Calculated properties

According to LDA, trigonal cesium lead thallium chloride (CsPbTlCl6) [#149] ((11-20) plane strained biaxially by +2%) (remark: doubtful: it relaxed to a cell whose proportions differ from the given one's by over 8%) has a volume per atom of 34 Å^3/atom.

According to vdW-DF-cx, Ba2SrPbTe3S [Pm] has a volume per atom of 37 Å^3/atom.